[HISS] (10-10) Ga₂Ir surface in P-62m, 6.1 Å thick film (remark: doubtful): average DOS within approximately ±0.2 eV of the Fermi level = 0.416 states/eV per atom
[r2SCAN] Ag₂HfZr in P4mm: average DOS within approximately ±0.2 eV of the Fermi level = 0.529 states/eV per atom, mean magnitude of the group velocity on the Fermi surface = 4.725 10⁵ m/s